DFT results

compound	case	method	shortest Ru-C distance to the leaving ligand in the reactant [Å]	longest Ru-C distance to the leaving ligand in the reactant [Å]	total Wiberg-Mayer bond order to the leaving ligand	Bader charge on the leaving ligand in the reactant [e]	electronic dissociation energy to unrelaxed fragments [kJ/mol]
gas-phase reaction Ru(MeCp)2 → Ru(MeCp) + MeCp	-	PBE0-D3(BJ)	2.168	2.176	1.71	-0.30	616
the gas-phase reaction Ru(EtCp)Et(CO)2 → RuEt(CO)2 + EtCp	-	PBE0-D3(BJ)	2.251	2.285	1.09	-0.20	494
the gas-phase reaction Ru(allyl)2(CO)2 → Ru(allyl)(CO)2 + allyl	-	PBE0-D3(BJ)	2.170	2.265	1.10	-0.20	360
the gas-phase reaction Ru(C6H6)(dmbd) → Ru(C6H6) + dmbd	dmbd: 2,3-dimethylbutadiene	PBE0-D3(BJ)	2.128	2.138	1.97	-0.43	554